First-principles data

Formula	Symmetry	System	Method	Surface energy γ [J/m2]
strontium nickelate (SrNiO₃)	C2/c	(101̄) face, nonmagnetic calculation	r2SCAN+U+rVV10	1.15
ordered Mg₀.₅Zn₀.₅Se	Pmn2₁	(010) face	r2SCAN+rVV10	0.54
Bi₄CoRh₃Te₄	R3	(31̄2̄1) face, nonmagnetic calculation	r2SCAN+rVV10	0.99
Cs₃CuZnTe₂I₂	I4̄m2	(107) face	r²SCAN	0.16
Zn₂GaSbSe₂	Imm2	(100) face	r²SCAN	0.46
Ag₂Ti₂VO₆(PO₄)	Pna2₁	(201) face	r2SCAN+rVV10	0.84
Ba₂Zn	I4/mmm	(001) face	r2SCAN+rVV10	0.33
Zn₃Sn₂P₄Te	F222	(011) face	r2SCAN+rVV10	0.85
TiTa₂O₄N₂	P1̄	(102̄) face	r²SCAN	1.40
ordered Hf₀.₅Zr₀.₅	P6̄m2	(101̄2) face	r²SCAN	1.98
Zn₂Te₇O₁₆	C2	(010) face	r²SCAN	0.30
Nb₃W	Pmma	(111) face	r²SCAN	2.74